DFT results

ZnSnPb2S4 in No. 6 by MS2 => electron effective mass m* 0.52 m_0
InPO4 in No. 82 by B1WC => theoretical band-gap energy 5.24 eV [expt.: InPO4 (orthorhombic, Cmcm): band gap 4.5 eV]
MgSb2O6 in No. 162 by PBEsol (remark: without LO-TO splitting) => top zone-centre optical mode 634 1/cm
ZnCu4Sc in No. 216 by r²SCAN+rVV10 => formation energy per atom -0.23 eV/atom